Computed values

According to DFT-PBEsol, Ta₃Nb₃C₂N₄ in Cm (remark: doubtful: it includes the strain energy of another functional's geometry) has a formation energy from the elements of -1.15 eV per atom.
At the DFT-PBEsol level, a Sn-on-As substitution in K₂GeAs₂ in C2/c (sublattice concentration 1/12) shows a M_tot per cell of 1 μ_B and a maximum atom-resolved spin moment of 0.534 μ_B.
At the MACE-MPA-0 (machine-learned potential) level, Hf₃CN₂ in Immm shows a G_Hill of 181.6 GPa, a Hill-averaged Young's modulus of 451.9 GPa, a largest normal-mode wavenumber at the simulation cell's Brillouin-zone center of 558.3 cm⁻¹, a ΔE_mix vs. Fm-3m HfN and Fm-3m HfC of -64.48 meV per atom, a Poisson's ratio (Hill) of 0.244 and a vL (polycrystal) of 6.319 km s⁻¹.
At the SevenNet-l3i5 (machine-learned potential) level, Mg₃Au(0001) surface in P6₃/mmc (12.7 Å thick layer) shows a surface energy of 0.63 J m⁻².